Simulation summary

Task: estimate the r2SCAN result for InP with a SiN0.8O0.8 overlayer (remark: a learned potential made the glass; this method failed its lab check).
Answer: insulator density 2.489 g/cm³ and electronic dielectric constant of the gate insulator 2.884

Q: What does r²SCAN+rVV10 give for P42/mnm MgF2(101) on P42/mnm MoO2(100) (remark: this method missed its lab check)?
A: The normal component of the film's electronic dielectric tensor is 1.98.

Task: estimate the a dielectric-dependent hybrid with spin–orbit coupling result for β-Al0.75In0.25GaO3/β-Al1.25Ga0.75O3 on β-Al0.75In0.25GaO3(010) (remark: this method failed a lab check: barrier for holes).
Answer: hole barrier from the first layer into the second layer 0.099 eV

Q: What does r²SCAN+rVV10 give for tetragonal CoSn2 (101) on top of rhombohedral MgCN2 (01-12)?
A: The shortest interatomic distance across the interface is 2.80 Å and the interface dipole (ID) is 0.36 eV.

Q: What does r²SCAN+rVV10 give for cubic Si (100) on top of TiO2 (112) [I41/amd]?
A: The work of separation per unit area is 1.35 J/m², the shortest interatomic distance across the interface is 1.67 Å and the interface dipole (ID) is -0.96 eV.

Q: What does r²SCAN+rVV10 with HSE06 band edges give for F-43m AlSb(110) on Pmn21 Cu2MgSiS4(010)?
A: The hole barrier from the film into the substrate is 1.04 eV and the electron barrier from the substrate into the film is -0.51 eV.

Q: What does HSE06 with spin–orbit coupling give for the Ga0.5625In0.4375As/Ga0.1875In0.8125As heterojunction on InP(001)?
A: The electron barrier from the first layer into the second layer is -0.135 eV, the hole barrier from the first layer into the second layer is -0.071 eV, the calculated band gap of the first layer is 0.627 eV and the calculated band gap of the second layer is 0.421 eV.

Q: What does r²SCAN+rVV10 give for the cubic CdS (110)/cubic Ge (110) interface, coincidence cell 3 (remark: this method missed its lab check)?
A: The hole barrier from the film into the substrate is -1.90 eV and the electron barrier from the substrate into the film is -0.75 eV.
Experimentally, the interface of Ge with CdS has a valence band offset of 1.73 eV (Ge's edge is the higher, no intralayer) and a conduction band offset of 0 eV (in size, amorphous Ge on cleaved CdS, photoemission).